RbTl$_3$(SeO$_4$)$_2$ (P$\bar{3}$m1, trigonal) was studied in r2SCAN, where its E$_f$ equals -1.06 eV/atom.
intermetallic CuIn$_5$ (I4/mcm, tetragonal) was studied in r2SCAN, where its E$_f$ equals 0.01 eV/atom.